{"formula": "Ag3 Au3 In5 Pd1", "sg": "P3m1", "xc": "PET-OMat-S (machine-learned potential)", "remark": "without LO-TO splitting", "top zone-centre optical mode [cm-1]": 193}
{"formula": "Cl3 O1 P1", "sg": "Pmn21", "xc": "HSE06+D3", "remark": "doubtful: two programs disagree under rev-vdW-DF2", "mean atomic volume [Å3/atom]": 29.9}
{"formula": "Al2 As3 B3 Sb2", "sg": "Imm2", "case": "+2% uniaxial strain along [010]", "xc": "DFT (r2SCAN)", "mean atomic volume [Å3/atom]": 19.4}
{"formula": "Ag2 Ir1 Mo2 Pt3", "sg": "Pmm2", "case": "-3% uniaxial strain along [001]", "xc": "PET-OMat-S (machine-learned potential)", "strain energy per atom [meV per atom]": 10.38, "uniaxial stress (+ tensile, − compressive) [GPa]": -6.925}
{"formula": "Ni8 Zr1", "sg": "I4/mmm", "case": "no spin", "xc": "DFT (r2SCAN)", "lattice constant a [angstrom]": 7.595, "length of lattice vector c [angstrom]": 3.587, "mass per unit volume [g/cm^3]": 9.002, "average nearest-neighbor distance ⟨dNN⟩ [angstrom]": 2.437}
{"formula": "Cs2TiClBr5", "sg": "I4mm", "xc": "DD-RSH-CAM", "calculated minimum direct band gap [eV]": 4.224}
{"formula": "In1 Y2 Zn1", "sg": "Imm2", "xc": "DFT (PBEsol)", "near-Fermi-level density of states (DOS, window half-width ≈ 0.2 eV) [states/eV per atom]": 0.832, "average band velocity magnitude at EF [10⁵ m/s]": 2.831, "relative energy vs. the P4/mmm polymorph [meV per atom]": 98.25}
{"formula": "ordered Mg0.25Cd0.25Hg0.5S", "sg": "Pmm2", "case": "on the lattice of MgCdHg2Se4", "xc": "B3LYP", "calculated minimum direct band gap [eV]": 1.567}
{"formula": "C4H5BrClN3", "sg": "P-1", "case": "at 1 GPa", "xc": "r2SCAN+D3(BJ)", "lattice constant a [angstrom]": 5.776, "b lattice parameter [angstrom]": 6.986, "length of lattice vector c [angstrom]": 8.143, "mass per unit volume [g/cm^3]": 2.250, "average nearest-neighbor distance ⟨dNN⟩ [angstrom]": 1.238, "shortest center-to-vertex distance in the Br coordination polyhedron [angstrom]": 1.879}
{"formula": "Al3 Cu1 Ge2 In3", "sg": "P-62m", "xc": "hybrid DFT (HSE06)", "near-Fermi-level density of states (DOS, window half-width ≈ 0.2 eV) [states/eV per atom]": 0.385}
{"formula": "O9 Si4 Sr1", "sg": "P-6c2", "case": "on the lattice of BaSi4O9", "xc": "evGW@r2SCAN", "calculated minimum direct band gap [eV]": 7.784}
{"formula": "Ba1 F1 Ga1 O4 Sr2", "sg": "I4/mcm", "xc": "DD-PBE0", "calculated minimum direct band gap [eV]": 6.751}